Calculated properties

At the r2SCAN level, LiZn2GaO4 in I-42m shows a mean lattice thermal conductivity at 300 K of 23.92 W/(m K), a lattice thermal conductivity across the c axis at 300 K of 21.72 W/(m K), a lattice thermal conductivity along the c axis at 300 K of 28.33 W/(m K) and a mean lattice thermal conductivity at 300 K with a single isotope of each element of 25.40 W/(m K).